| Formula | Space group | Method | Result |
|---|---|---|---|
| orthorhombic BiSc$_{2}$IrO$_{8}$ | Cmmm | r2SCAN meta-GGA | hole mass (along a) 1.7 m_e; hole mass (along b) 4.1 m_e; hole mass (along c) 35 m_e |
| monoclinic Ac$_{4}$AuI$_{5}$ | C2/m | r²SCAN+rVV10 | mean Bader charge (Au) -2.69 e; mean Bader charge (Ac) 1.67 e; mean Bader charge (I) -0.80 e |